adsorbed Al(CH3)ClI on the Al-terminated ZrAl3(110) slab in the D0₂₃ structure / detailed balance with unit sticking on rev-vdW-DF2 (remark: this method missed its lab check on binding energies; some starts fell apart, so it may be short-lived) / log10 k_des (s⁻¹) at 200 °C -3.3 / log10 k_des (s⁻¹) at 300 °C 0.3 / log10 k_des (s⁻¹) at 400 °C 2.8
hexagonal Ti3SiC2 [P63/mmc], vacancy-mediated migration of Sn, substituting for Si, as a complex with a vacant Si site / RPBE on r2SCAN geometries (remark: the same calculation in r2SCAN missed its lab check) / diffusion activation energy at constant vacancy concentration 0.80 eV
amorphous In-Ga oxide (In:Ga = 1:2), O atom (bonded to 2 In and 1 Ga; 2.83 Å from the defect) at interstitial H (charge -1; as H on metal; nearest metals Ga at 1.6 Å, Ga at 2.0 Å, Ga at 2.9 Å, Ga at 3.0 Å and In at 3.1 Å) / DFT (r2SCAN) (remark: such values missed their lab check; a learned potential made the glass; usually not the lowest form at this charge) / nuclear quadrupole coupling constant C_Q of ¹⁷O 5.28 MHz / quadrupole asymmetry parameter η 0.27
bond scission in SiClOCH3* yielding SiOCH3* + Cl* on Si-terminated HfSi(210) (axes chosen so that b < c < a) / harmonic transition-state theory on optB88-vdW//rev-vdW-DF2 (remark: the same calculation in rev-vdW-DF2 missed its lab check on barriers) / log10(k_1/s⁻¹), forward step, T = 200 °C 12.5 / log10(k_1/s⁻¹), forward step, T = 300 °C 12.6 / log10(k_1/s⁻¹), forward step, T = 400 °C 12.6 / log10(k_rev/s⁻¹) at 300 °C, per site at unit coverages 10.0
gaseous ZnH(SiMe3), name: hydrido(trimethylsilyl)zinc / binary-encounter-Bethe (BEB) theory on Hartree-Fock orbitals with an ωB97M-V threshold (remark: this method missed its lab check) / peak electron-impact TICS 15.7 Å²
gas-phase dissociative ionization e⁻ + MnCp(C2H4)(CO)2 → Mn(C2H4)(CO)2⁺ + Cp + 2 e⁻ / PBE0-D3(BJ)//ωB97X-D3(BJ) (remark: not checked against measurements; the double hybrid and the other functionals disagree) / E_th (thermochemical, 0 K) 9.79 eV
hydroxylated h-La2O3(0001) with 10.0 OH nm⁻², O atom (in C4H13HfN2O; bonded to H and Hf; accepting an H bond from O) of the adsorbed product of the step O-Hf(NMe2)3* + H2O → O-Hf(NMe2)2(OH)* + HNMe2 (earlier: Hf(NMe2)4 binds at O-H and loses NMe2 as HNMe2), adsorbate coverage of 0.83 per nm² / r2SCAN on r2SCAN+rVV10 geometries (remark: one of several forms of this termination; the surface is metastable, as it has a lower form; the product may have lower forms) / net Bader charge of the oxygen atom in the ground state -1.36 e
Σ3 (112)[1-10] symmetric tilt CSL boundary in CsCl-type RhAl with Rh substituted by Nb, solute coverage of one atom per 0.87 nm² / DFT (r2SCAN) (remark: not checked against measurements) / Rice-Wang embrittlement energy per solute atom, signed negative for embrittlers and positive for cohesion enhancers, solute at its lowest-energy site on either fracture surface 0.22 eV / work of separation with solute minus that without, per area (solute at the most stable site of either fracture surface) 0.04 J/m2 / surface binding energy of the solute with respect to a substitutional site in bulk RhAl, most stable site on either fracture surface, negative for binding -0.74 eV
bare β-Si3N4 (10-10) surface, F atom (in F4W; bonded to W; one of 4 alike) of reacted WF6 (split into F4W (on N) and 2 × F (on Si)), adsorbate coverage of 0.76 per nm² / r2SCAN ΔSCF on r2SCAN+rVV10 geometries (remark: not checked against measurements; other products may be lower) / F 1s CLS in the initial-state approximation, relative to F bonded to W in isolated WF6 molecules -0.99 eV
gaseous Y(OAc)3, name: tris(acetato)yttrium / B2GP-PLYP-D3(BJ)//ωB97X-D3(BJ) (remark: not checked against measurements; an electronic state is unsure) / vertical IP 11.04 eV
rock-salt GaN co-doped with 12.5 at.% Zn and 12.5 at.% Sn (cation basis), fully relaxed, single Ga36Zn6Sn6N48 SQS / r2SCAN+rVV10 (remark: not checked against measurements) / lattice parameter a 4.278 angstrom
hexagonal V2AlC [P63/mmc], decohesion between adjacent (0001) planes, hexagonal MAX phase, split between the V and Al planes, 2.15 Å apart / DFT (r2SCAN) (remark: r2SCAN probably overstates the clean faces' magnetism) / energy per unit area to pull the two half-crystals rigidly apart by 0.15 Å 0.118 J/m2 / energy per unit area to pull the two half-crystals rigidly apart by 0.3 Å 0.416 J/m2 / energy per unit area to pull the two half-crystals rigidly apart by 0.45 Å 0.820 J/m2 / energy per unit area to pull the two half-crystals rigidly apart by 0.6 Å 1.277 J/m2 / energy per unit area to pull the two half-crystals rigidly apart by 0.69 Å 1.562 J/m2 / energy per unit area to pull the two half-crystals rigidly apart by 0.8 Å 1.909 J/m2
O vacancy near the o-Hf0.5Zr0.5O2(100)/a-Al2O3 interface, site bonded to 1 Hf and 2 Zr, 2.1 Å on the orthorhombic Hf0.5Zr0.5O2 side of interface 2 / TASK (remark: one site in one model; shallow levels aren't counted) / favoured charge state with the Fermi level at the valence band edge of orthorhombic Hf0.5Zr0.5O2 2 e / preferred charge state with E_F at the bottom of the conduction band of orthorhombic Hf0.5Zr0.5O2 -2 e
Au(100) + 0.7 F/nm² (adsorbed on the bare surface), reaction 1/2 F2(g) → F(surface), 1.34 nm^2 surface supercell / RPBE//r2SCAN+rVV10 (remark: r2SCAN+rVV10 missed its lab check) / mean energy of reaction for building up this coverage from zero -1.61 eV
Cl_S-doped cubic ZnS (F-43m) at 6.25% S-site occupancy (1.6×10^21 cm^-3), neutral dopants in a periodic supercell, undoped r2SCAN lattice parameters / DFT (r2SCAN) (remark: not checked against measurements; rough, as the carriers share unlike valleys) / mean lattice strain Δa/a on cell relaxation 0.684 % / dopant-induced linear strain normalized to dopant density 4.28 Å³ / theoretical band gap change due to dopant-induced lattice strain alone -0.095 eV
bare Ta(110), ordered monolayer of the thiol C7H8S (R-SH → RS* + ½ H2, R = benzyl), 3.72 molecules per nm², 2 per cell / optB88-vdW on rev-vdW-DF2 geometries (remark: not checked against measurements; noisy by about 0.05 eV) / Φ_bare 4.99 eV